DFT results

At the LAK + Landauer transport level, Cl at the Σ17 [001] (530) STGB in W (bcc) (sitting substitutionally on W positions, solute excess counted as 1.14 solute atoms per nm²) (remark: the same calculation in r2SCAN missed its lab check on pure metals' clean boundaries; may not be converged) shows a solute-induced increase in specific grain boundary resistance of -0.050 fΩ m², an AR of 1.72 fΩ m², a R̄ of 55.9 % and an areal Landauer conductance of 0.3242 ×10¹⁵ S/m².